Calculated properties

crystal & symmetry & functional & formation energy [eV/atom] \\
\hline
Li3SnV4O12 & P1, No. 1 & r²SCAN+U & -2.34 \\